DFT results

With HSE06-D3(BJ)//r2SCAN+rVV10, we obtain for the reaction Si-H* + AlEt3 → Si-Et* + AlHEt2 (ligand's swap with surface hydrogen) on H:Si(100)-2×1 with both atoms of every dimer singly terminated (lateral cell size 1.18 nm²) (remark: not checked against measurements) a reactant Ead (negative for exothermic adsorption) of -0.82 eV, a reaction energy with reactants and products at infinite separation of -0.17 eV, a final-state energy with the by-product desorbed, referenced to the isolated reactants (best site found) of -0.21 eV, a reaction energy from isolated reactants to adsorbed products (before desorption) of -0.86 eV and a desorption energy of the gas-phase product of 0.69 eV.